Computed values

At the r2SCAN+rVV10 level, an As atom (bonded to 3 H, and to Co of the surface) of intact adsorbed AsH3 on clean (0001) surface of cobalt (surface coverage 1.19 nm⁻²) (remark: at best metastable, as a reacted form is lower) shows a length of the As–H bond of 1.51 Å, an adsorbate–surface As–Co bond length of 2.31 Å and a vertical position with respect to the top non-H surface atom prior to adsorption of 2.4 Å.